Calculated properties

Q: What does r²SCAN on HSE06 geometries give for a complex of a carbon atom occupying a boron lattice site and an oxygen atom occupying a nitrogen lattice site (CB–ON) in BN (F-43m) (charge +1, spin 1/2, about C3v symmetry, nucleus: B with 4 N at 1.55 to 1.60 Å, 2.57 Å from the atom with the most spin, mean of 6 alike) (remark: in a test radical the isotropic part was over 25% off the all-electron value)?
A: The ¹¹B Fermi contact term A_iso is 6.82 MHz and the axial part b of the boron-11 hyperfine tensor (where A∥ = a + 2b) is 1.41 MHz.